{"formula": "Ti2WO7 (titanium tungsten oxide)", "sg": "Cmmm", "xc": "r2SCAN+rVV10", "E_form [eV per atom]": -2.74}